Calculated properties

compound	space group	method	remark	pressure coefficient of the band gap dE_g/dP [meV/GPa]	calculated V(dE_g/dV) [eV]	calculated hydrostatic deformation potential of the lowest direct gap (dE/d ln V) [eV]	incompressibility K [GPa]
YF3	P63cm	r2SCAN	-	41.8	-5.65	-6.21	135
orthorhombic CuHo2KSe4	#63	r2SCAN+rVV10	4f levels left out	-35.5	1.88	1.26	53.0